Simulation summary

sulvanite-type copper tantalum sulfide [P-43m] by r2SCAN (remark: doubtful: it includes the strain energy of another functional's geometry) => ΔHf -0.74 eV atom⁻¹
monoclinic Sc2AlBP4 [Cm] by PBEsol => ΔHf -0.50 eV atom⁻¹
monoclinic Pt3Se4Te2 [C2/m] by PBEsol (remark: doubtful: it includes the strain energy of another functional's geometry) => ΔHf -0.34 eV atom⁻¹
cubic CsRbLiInCl6 [F-43m] by PBEsol => ΔHf -1.70 eV atom⁻¹
Pb3SiC2 [P3m1], sheet, 1 layer by LDA (remark: doubtful: it includes the strain energy of another functional's geometry) => ΔHf 0.85 eV atom⁻¹
Ti2CO [R-3m] by MACE-MPA-0 (machine-learned potential) => ΔHf -1.88 eV atom⁻¹
Al2NP [P3m1] by PET-OMat-S (machine-learned potential) => ΔHf -0.71 eV atom⁻¹
rhombohedral Sn2CGe [R3m] by LDA => ΔHf 0.69 eV atom⁻¹
rhombohedral ordered In0.2Ga0.8P [R3m] by PBEsol => ΔHf -0.34 eV atom⁻¹
In2Ga2TeSe3, 2D form by PBEsol => ΔHf -0.43 eV atom⁻¹
hexagonal In2GaAlO6 [P-6m2] by PBE+D3(BJ) (remark: doubtful: it includes the strain energy of another functional's geometry) => ΔHf -2.02 eV atom⁻¹
hexagonal RuIr [P-6m2] by PET-OMat-S (machine-learned potential) => ΔHf -0.03 eV atom⁻¹
orthorhombic SnSi9Ge2 [Fmm2] by r2SCAN => ΔHf 0.15 eV atom⁻¹
HfSnSe4 [P2/m] by PBE+D3(BJ) => ΔHf -0.80 eV atom⁻¹
Hf3Zr2SnO2 [C2] by MACE-MPA-0 (machine-learned potential) => ΔHf -1.41 eV atom⁻¹
rhombohedral ordered MgAl0.25In0.75 [R-3m] by PET-MAD-S 1.6 (machine-learned potential) => ΔHf -0.07 eV atom⁻¹